GGA-PBEsol predicts that Na4Zn2TiSnS2Se6 (Cm) has an effective mass of electrons of 0.25 m0.